platinum palladium nickel silicide PtPd2Ni5Si8 (Pm, #6), -4.5% biaxial strain in the (100) plane, other dimensions held by PET-OMat-S (machine-learned potential) -> energy relative to the unstrained cell 64.61 meV/atom, mean in-plane stress, positive in tension -19.51 GPa